DFT results

A defect pair of a Mg substitutional on Si and a F interstitial in 4H-SiC in P63mc (in its lowest form at each charge) was studied in HSE06 (remark: the spin is unsure; not checked against measurements), where its transition level ε(+/0) measured from the VBM equals 0.54 eV, its shift per unit pressure of the (+1/0) defect level measured from the valence band edge, E_T − E_V equals 1 meV/GPa and its pressure derivative of the (+1/0) level depth below the conduction-band minimum equals 1 meV/GPa.